DFT results

hydrogen interstitial in low-density a-InGaZnO4 with a density of 5.53 g cm⁻³, mean over sites / DD-PBE0 (remark: a learned potential made the glass; not checked against measurements; only 11 of 32 sites gave a value; in r2SCAN it would probably ionise first at some sites; a larger cell would probably lower r2SCAN's barrier at some sites) / lowest elementary-step barrier for H leaving a metal to become a hydroxyl, charge -1: 1.17 eV